DFT results

Zr₉O₁₀ (C2, #5)
functional: HSE06
computed band gap: 0.46 eV

P4/mmm SrNb4O6(001) on Fm-3m Au(100)
functional: r²SCAN+rVV10
work of separation: 1.68 J/m²
shortest distance across: 3.35 Å
contact potential: -3.38 eV

In₀.₆₈₇₅Ga₀.₃₁₂₅As/In₀.₅Ga₀.₅As heterostructure on a (001) InP substrate
functional: HSE06+SOC
electron barrier from the first layer into the second: 0.124 eV
hole barrier from the first layer into the second: 0.0506 eV
computed first layer's gap: 0.477 eV
computed second layer's gap: 0.652 eV

TiWC₂ (P4/mmm, #123)
functional: PBEsol
volume: 10.0 Å³/atom

ThN(100)/Ni₃Sn₄(100)
functional: r²SCAN+rVV10
shortest distance across: 1.90 Å

LuB₃ (Pmc2₁, #26)
functional: r2SCAN
remark: the crystal is unstable
energy given off on taking up solid Mg: 0.07 eV per Mg atom

WSSe on PtTeSe
functional: r²SCAN+rVV10 with HSE06 band edges
remark: this method failed a lab check: barrier for holes
hole barrier from the lower sheet into the upper: -0.355 eV

GaSb/AlAs₀.₅₆₂₅Sb₀.₄₃₇₅ heterostructure on a (001) AlAs₀.₅₅Sb₀.₄₅ substrate
functional: HSE06+SOC
electron barrier from the first layer into the second: -0.0882 eV
hole barrier from the first layer into the second: 0.985 eV
computed first layer's gap: 0.650 eV
computed second layer's gap: 1.55 eV